DFT results

Within DFT-PBE, tetragonal SrZrO3 (I4/mcm) (+0.8% uniaxial strain along [001]) is found to have an average transverse strain of -0.220 %.
Within DFT-PBE, a two-dimensional (2D) nanosheet of cadmium fluoride (biaxial in-plane strain ε = +1%) is found to have a strain energy Es of 1.155 meV/atom and an average in-plane stress (tensile positive) of 0.578 N/m.